Computed values

PET-OMat-S (machine-learned potential) gives tetragonal Sc2O2Se (space group I4/mmm, no. 139) (under an applied pressure of 15 GPa) a mean atomic volume of 13 Å³ per atom.